Computed values

crystal & space group & case & theory & result \\
\hline
calcium ruthenium oxide (CaRu2O6) & P-31m, No. 162 & T = 300 K & r²SCAN & median speed of heat-carrying phonons along the highest-κ direction 2.3 km/s; median τ_ph (heat carriers, highest-κ direction) 7.6 ps \\
manganese palladium oxide (Mn2PdO6) & P-31m, No. 162 & T = 600 K & r²SCAN+U+rVV10 & median speed of heat-carrying phonons along the highest-κ direction 3.9 km/s; median τ_ph (heat carriers, highest-κ direction) 9.4 ps \\
AlPSe4 & I222 & at 300 K & r²SCAN+rVV10 & median group velocity v_g of the heat carriers in the most thermally resistive direction 1.1 km/s; τ_median of heat carriers along the axis of smallest κ 8.9 ps \\
niobium selenide (Nb2Se) & C2/m, No. 12 & T = 600 K & r²SCAN & median speed of heat-carrying phonons along the highest-κ direction 1.9 km/s; median τ_ph (heat carriers, highest-κ direction) 4.7 ps \\
KYCu2O4 & P4/mmm & at 600 K & r²SCAN & median speed of heat-carrying phonons along the highest-κ direction 3.3 km/s; median τ_ph (heat carriers, highest-κ direction) 2.4 ps \\
NiTeO4 & Imma, No. 74 & T = 600 K & r²SCAN+U & median group velocity v_g of the heat carriers in the most thermally resistive direction 2.2 km/s; τ_median of heat carriers along the axis of smallest κ 7.0 ps \\
manganese(II) metasilicate clinopyroxene & - & T = 600 K & r²SCAN+U & median group velocity v_g of the heat carriers in the most thermally resistive direction 2.6 km/s; τ_median of heat carriers along the axis of smallest κ 4.2 ps \\
monoclinic As2Se3 & P21/c & at 300 K & r²SCAN+rVV10 & median speed of heat-carrying phonons along the highest-κ direction 1.3 km/s; median τ_ph (heat carriers, highest-κ direction) 11 ps \\
Bi2TmO4I & P4/mmm, No. 123 & T = 600 K & r²SCAN & median group velocity v_g of the heat carriers in the most thermally resistive direction 1.6 km/s; τ_median of heat carriers along the axis of smallest κ 19 ps \\
bismuth magnesium oxide (Bi2MgO4) & C2/m, No. 12 & T = 300 K & r²SCAN & median group velocity v_g of the heat carriers in the most thermally resistive direction 1.6 km/s; τ_median of heat carriers along the axis of smallest κ 9.0 ps \\
AlBS3 & Cmc2_1, No. 36 & T = 600 K & r²SCAN+rVV10 & median group velocity v_g of the heat carriers in the most thermally resistive direction 2.3 km/s; τ_median of heat carriers along the axis of smallest κ 70 ps \\
Eu3As2S8 & R-3c, No. 167 & T = 300 K & r²SCAN+rVV10 & median speed of heat-carrying phonons along the highest-κ direction 1.9 km/s; median τ_ph (heat carriers, highest-κ direction) 3.4 ps \\
CoB & Pnma & at 600 K & r²SCAN & median speed of heat-carrying phonons along the highest-κ direction 3.2 km/s; median τ_ph (heat carriers, highest-κ direction) 4.2 ps \\
manganese vanadium selenide (Mn2VSe6) & C2/m, No. 12 & T = 600 K & r²SCAN+rVV10 & median group velocity v_g of the heat carriers in the most thermally resistive direction 1.5 km/s; τ_median of heat carriers along the axis of smallest κ 14 ps \\
MoCuO3F2 & P2_1/m, No. 11 & T = 300 K & r²SCAN & median group velocity v_g of the heat carriers in the most thermally resistive direction 1.6 km/s; τ_median of heat carriers along the axis of smallest κ 1.2 ps \\
SrGa2Se4 & Cccm & at 600 K & r²SCAN+rVV10 & median speed of heat-carrying phonons along the highest-κ direction 1.5 km/s; median τ_ph (heat carriers, highest-κ direction) 5.8 ps \\
PdCaSeO6 & P312, No. 149 & T = 300 K & r²SCAN & median speed of heat-carrying phonons along the highest-κ direction 2.9 km/s; median τ_ph (heat carriers, highest-κ direction) 12 ps \\
calcium copper oxide (CaCuO2) & Cmcm, No. 63 & T = 600 K & r²SCAN & median speed of heat-carrying phonons along the highest-κ direction 3.6 km/s; median τ_ph (heat carriers, highest-κ direction) 1.7 ps \\
YVSe4 & P-1 & at 300 K & r²SCAN+rVV10 & median group velocity v_g of the heat carriers in the most thermally resistive direction 1.0 km/s; τ_median of heat carriers along the axis of smallest κ 30 ps \\
Ba(IO3)2 & C2/c & at 300 K & r²SCAN & median group velocity v_g of the heat carriers in the most thermally resistive direction 1.1 km/s; τ_median of heat carriers along the axis of smallest κ 5.4 ps \\
yttrium copper oxide (YCuO3) & Pnma, No. 62 & T = 300 K & r²SCAN & median speed of heat-carrying phonons along the highest-κ direction 2.8 km/s; median τ_ph (heat carriers, highest-κ direction) 7.0 ps \\
Cs2Li3GaO4 & Ibam & at 300 K & r²SCAN & median speed of heat-carrying phonons along the highest-κ direction 1.8 km/s; median τ_ph (heat carriers, highest-κ direction) 1.9 ps \\
PdCaTeO6 & P-31c, No. 163 & T = 300 K & r²SCAN & median group velocity v_g of the heat carriers in the most thermally resistive direction 1.6 km/s; τ_median of heat carriers along the axis of smallest κ 15 ps \\
ZnWO4 & P2/c & at 300 K & r²SCAN & median speed of heat-carrying phonons along the highest-κ direction 2.2 km/s; median τ_ph (heat carriers, highest-κ direction) 4.9 ps \\
MoWTe2S2 & P-6m2, No. 187 & T = 600 K & r²SCAN+rVV10 & median group velocity v_g of the heat carriers in the most thermally resistive direction 1.4 km/s; τ_median of heat carriers along the axis of smallest κ 57 ps \\
gallium vanadium oxide (GaVO3) & Cmcm, No. 63 & T = 300 K & r²SCAN+U & median speed of heat-carrying phonons along the highest-κ direction 3.6 km/s; median τ_ph (heat carriers, highest-κ direction) 7.8 ps \\
lithium tantalum oxide (Li5TaO5) & C2/m, No. 12 & T = 300 K & r²SCAN & median speed of heat-carrying phonons along the highest-κ direction 3.5 km/s; median τ_ph (heat carriers, highest-κ direction) 3.6 ps \\
La3CuO2S3 & Pnma & at 300 K & r²SCAN & median group velocity v_g of the heat carriers in the most thermally resistive direction 2.1 km/s; τ_median of heat carriers along the axis of smallest κ 23 ps \\
tetragonal FeCaAsF & - & T = 600 K & r²SCAN & median group velocity v_g of the heat carriers in the most thermally resistive direction 2.0 km/s; τ_median of heat carriers along the axis of smallest κ 9.1 ps \\
copper vanadium oxide (CuVO4) & Imma, No. 74 & T = 300 K & r²SCAN+rVV10 & median speed of heat-carrying phonons along the highest-κ direction 3.9 km/s; median τ_ph (heat carriers, highest-κ direction) 3.1 ps \\
cesium gold tin sulfide (Cs2Au2SnS4) & Fddd, No. 70 & T = 300 K & r²SCAN+rVV10 & median group velocity v_g of the heat carriers in the most thermally resistive direction 0.96 km/s; τ_median of heat carriers along the axis of smallest κ 32 ps \\
NaBeAs & P63/mmc & at 300 K & r²SCAN & median group velocity v_g of the heat carriers in the most thermally resistive direction 1.9 km/s; τ_median of heat carriers along the axis of smallest κ 10 ps \\